Simulation summary

AM05 gives rhombohedral FeMoF6 [R-3] (on the lattice of CuMoF6) a net spin moment of 0.80 μB/atom.
r2SCAN+D3(BJ) gives MoO2 [R3m] a bulk modulus B0 of 111 GPa.
PET-MAD-S 1.6 (machine-learned potential) predicts that orthorhombic Au6Sn2Bi3Sb [Amm2] (+0.8% uniaxial strain along [001]) has a V/N of 24.5 Å^3/atom.
DFT (PBEsol) gives monoclinic K2Mn2STeSe [Cm] (remark: doubtful: the gap is so narrow that the bands may be inverted) a mh* (harmonic average over directions) of 0.435 m_0.
hybrid DFT (HSE06) predicts that Ga4AlAs3Sb2 [Imm2] (-0.75% biaxial strain in the (100) plane) has a longest center-to-vertex distance in the Sb coordination polyhedron of 2.609 angstrom and an out-of-plane strain ε⊥ for the (100) orientation of 0.412 %.
DFT (r2SCAN) predicts that orthorhombic TiMoAuAl5 [Pmm2] has a theoretical energy band gap of 0.00 eV.
DFT (r2SCAN) predicts that orthorhombic CaLaCo2Si4 [Amm2] has a density of 4.908 g/cm^3, an avg. NN distance rNN of 2.475 angstrom, a unit-cell edge length a of 4.011 angstrom, a cell length b of 4.207 angstrom, a c of 16.41 angstrom and an avg. NN distance at the Co site (5 neighbors) of 2.328 angstrom.
SCAN gives CsPCl6 [F-43m] an effective mass of electrons of 0.83 m_0.
PET-OMat-S (machine-learned potential) predicts that tetragonal ordered Mg0.8Hg0.2Se [I4/mmm] (remark: without LO-TO splitting) has an ω_max(Γ) of 244 cm-1.
PBEsol+SOC gives TaV2 Laves phase [Fd-3m] a N(E) within ~0.2 eV of EF of 1.362 states/eV per atom.
DFT (r2SCAN) gives tetragonal Cs2PbF2Br4 [I4/mmm] a ΔEf of -1.80 eV per atom.
PET-OMat-S (machine-learned potential) gives MgCoGa [P4/nmm] a C44 of 15.12 GPa, a Poisson's ratio (Hill) of 0.323, a longitudinal sound speed in the polycrystalline material of 4.640 km/s, a S-wave velocity of the polycrystalline material of 2.375 km/s and a Debye temperature from elastic constants of 314.5 K.
AM05 predicts that orthorhombic Ti2MoGe2Si4 [C222] (-0.75% biaxial strain in the (100) plane) has a N(E) within ~0.2 eV of EF of 0.292 states/eV per atom.
DFT (PBEsol) gives Mn5Si2Al [I4/mmm] a N(E) within ~0.2 eV of EF of 1.108 states/eV per atom, a spin polarization near the Fermi level of -9.24 %, a maximum local spin moment of 1.634 Bohr magnetons, a spin-orbit-induced magnetic anisotropy energy (positive for an easy axis) of -0.047 meV per atom, a Ku of -0.681 MJ/m³ and a μ_orb of the most magnetic element of 0.016 Bohr magnetons.
DFT-LDA gives orthorhombic Au6Pd2Sn3Sb [Pmm2] a N(E) within ~0.4 eV of EF of 0.450 states/eV per atom.
DFT (PBEsol) gives rhombohedral Pr2SeH4 [R-3m] a net spin moment of 0.57 μB/atom.